Co on the Ti site in anatase (TiO₂) (net spin 2 μB at charge +1 and 1 μB at charge 0) was studied in r2SCAN (remark: the same atoms are lower as another defect; the host itself traps this carrier about as well; this method missed its lab check), where its transition level ε(+/0) measured from the VBM equals 0.46 eV and its transition level ε(+/0) measured down from the CBM equals 2.06 eV.
The reaction Hf(acac)2* + F* + Hacac(g) → Hf(acac)3* + HF(g) at a top Hf atom (originally bonded to 6 F) on amorphous HfOF₂ (1.39 nm² cell) was studied in HSE06-D3(BJ)//r²SCAN+rVV10 (remark: not checked against measurements; a state may be metastable; crowded by its periodic images; one site of one small amorphous model), where its ligand uptake energy (negative = exothermic) equals -0.16 eV.
The band of the bend of CH bonded to two C and Ru (mixed with the C-C stretch of CH2 bonded to two C; the 7th highest in wavenumber of 7 such; 3 modes per cell) at the reacting site after the step Ru(chd)(CO)3 → Ru(chd)(CO)2* + CO (chd = 1,3-cyclohexadiene) on β-Si₃N₄(0001) with 6.0 NH₂/nm² and 6.0 NH/nm² (1.5 nm² cell) was studied in r²SCAN+rVV10 (remark: such values missed their lab check in r2SCAN+rVV10; the product may have lower forms), where its lowest harmonic normal-mode frequency within the band equals 821 1/cm and its max. harmonic freq. in the band equals 865 1/cm.
Within optB88-vdW//rev-vdW-DF2, chd adsorbed on Rh(111) precovered with 1.9 (MeCp) per nm² (1.57 nm² cell, chd: 1,3-cyclohexadiene) (remark: the same calculation in rev-vdW-DF2 missed its lab check on clean surfaces) is found to have an energy of adsorption (negative = exothermic) of -2.12 eV.
Co on the Ga site in wurtzite GaN (charge +1, spin 5/2, about C3v symmetry, nucleus: Ga with 4 N at 1.93 to 1.98 Å, 3.2 Å from the atom with the most spin, mean of 6 alike) was studied in DD-PBE0 on HSE06 geometries (remark: the isotropic part lacks core polarization), where its A_iso(⁶⁹Ga) equals -2.55 MHz and its anisotropic part (A∥ − a_iso)/2 of the ⁶⁹Ga hyperfine interaction equals 1.60 MHz.
Within transition-state theory on rev-vdW-DF2//r²SCAN+rVV10, the reaction In (second layer) + Ge (top layer) → In (top layer) + Ge (second layer) (direct exchange between the top two layers; the two bonded atoms swap places directly, with no adatom or vacancy to help) on clean Ge(001)-2×1 (2.56 nm² cell) (remark: not checked against measurements; the reference surface relaxed to a lower form) is found to have a common logarithm of the reaction rate constant over the barrier (s⁻¹) at T = 300 °C of 9.1, a common logarithm of the reaction rate constant over the barrier (s⁻¹) at T = 400 °C of 9.7 and a common logarithm of the reaction rate constant over the barrier (s⁻¹) at T = 500 °C of 10.2.
Within r2SCAN, V_O with added N near the a-Al₂O₃/a-In₃GaZn₂O₈ interface (6.7 Å into the amorphous In3GaZn2O8 from interface 2) (remark: one site in one model; a metastable level in HSE06; the glass itself may hold the carrier; the defect moves or rebonds away from this site; includes a wider rearrangement of the stack; an unsure charge correction; the same calculation in HSE06 missed its lab check) is found to have a (+4/+3) charge transition level above the a-In₃GaZn₂O₈ VBM of 0.94 eV.
Ag on C's site in Mo2C (Pbcn) was studied in PBEsol on r²SCAN geometries (remark: not checked against measurements), where its dissolution energy of Ag with bulk Ag and diamond as reference states equals 7.45 eV.